| compound | symmetry | functional | result |
|---|---|---|---|
| Y₃O₃SCl | R3̄m | r²SCAN+rVV10 | self-trapping energy E_ST of a hole 0.22 eV; self-trapped hole level depth 1.23 eV |
| TiO2-II | Pbcn | r²SCAN | self-trapping energy E_ST of a hole 0.31 eV; self-trapped hole level depth 1.19 eV |
| AlPbF₅ | P2/c | r²SCAN | self-trapping energy E_ST of a hole 1.20 eV; self-trapped hole level depth 3.78 eV |
| Hf3GeO8 | I-42m | r²SCAN | self-trapping energy E_ST of a hole 0.49 eV; self-trapped hole level depth 1.81 eV |
| YAlB₂O₆ | R3̄ | r²SCAN | self-trapping energy E_ST of a hole 0.95 eV; self-trapped hole level depth 2.39 eV |
| scandium oxyhydroxide (ScO(OH)) | Cmc2₁ | r²SCAN+rVV10 | self-trapping energy E_ST of a hole 0.43 eV; self-trapped hole level depth 2.11 eV |
| Ta₂SrK₂O₇ | I4/mmm | r²SCAN | self-trapping energy E_ST of a hole 0.67 eV; self-trapped hole level depth 1.90 eV |
| ScNa₃Br₆ | R3 | r²SCAN+rVV10 | self-trapping energy E_ST of a hole 0.75 eV; self-trapped hole level depth 2.24 eV |
| Cs2BiCl4F | P4/mmm | r²SCAN+rVV10 | self-trapping energy E_ST of a hole 0.37 eV; self-trapped hole level depth 1.15 eV; energy barrier for small-polaron hopping of holes 0.20 eV |
| cadmium pyrophosphate (Cd₂P₂O₇) | P4₁2₁2 | r²SCAN | self-trapping energy E_ST of a hole 0.78 eV; self-trapped hole level depth 2.06 eV |
| Na2WO4 | Fd-3m | r²SCAN | self-trapping energy E_ST of a hole 0.58 eV; self-trapped hole level depth 1.45 eV |
| glaserite-type V₂ScK₃O₈ | - | r²SCAN | self-trapping energy E_ST of a hole 0.62 eV; self-trapped hole level depth 1.57 eV |
| LuYAl2O6 | Pmn21 | r²SCAN | self-trapping energy E_ST of a hole 0.51 eV; self-trapped hole level depth 1.80 eV |
| Bi₂Si₃O₉ | P6₃/m | r²SCAN | self-trapping energy E_ST of a hole 0.31 eV; self-trapped hole level depth 1.59 eV |
| spinel cadmium aluminate | - | r²SCAN | self-trapping energy E_ST of a hole 0.33 eV; self-trapped hole level depth 0.94 eV |
| CsBCl₄ | Pnma | r²SCAN+rVV10 | self-trapping energy E_ST of a hole 1.09 eV; self-trapped hole level depth 2.82 eV |
| SrRbCl₃ | Pnma | r²SCAN+rVV10 | self-trapping energy E_ST of a hole 1.19 eV; self-trapped hole level depth 3.19 eV; energy barrier for small-polaron hopping of holes 0.26 eV |
| scandium aluminate perovskite | - | r²SCAN | self-trapping energy E_ST of a hole 0.44 eV; self-trapped hole level depth 1.77 eV |
| YTiO3Br | C2/m | r²SCAN | self-trapping energy E_ST of a hole 0.56 eV; self-trapped hole level depth 1.69 eV |
| CaSrO₂ | R3̄m | r²SCAN+rVV10 | self-trapping energy E_ST of a hole 0.29 eV; self-trapped hole level depth 1.04 eV |
| Al₂YLaO₆ | P2₁/m | r²SCAN | self-trapping energy E_ST of a hole 0.39 eV; self-trapped hole level depth 1.33 eV |
| InCsO₂ | P6₃/mmc | r²SCAN+rVV10 | self-trapping energy E_ST of a hole 0.36 eV; self-trapped hole level depth 1.19 eV |
| Cs3BeF5 | I4/mcm | r²SCAN | self-trapping energy E_ST of a hole 0.89 eV; self-trapped hole level depth 2.00 eV |
| ScNa₂O₂F | P3̄m1 | r²SCAN | self-trapping energy E_ST of a hole 0.49 eV; self-trapped hole level depth 1.51 eV |